DFT results

Crystal, Symmetry, Functional, CBM effective mass [m_0]
orthorhombic Rb2NiPt2S4, Fmmm, r2SCAN+rVV10, 1.50